First-principles data

When Cl7 Ge2 Li3 (No. 1) is calculated with PBEsol, the volume is 20.4 Å³ per atom.